Computed values

compound; space group; method; ΔHf [eV atom⁻¹]
Sr5O4; I4/m; SevenNet-0 (machine-learned potential); -2.34
WNi2Si3; Pmc21; PET-OMat-S (machine-learned potential); -0.36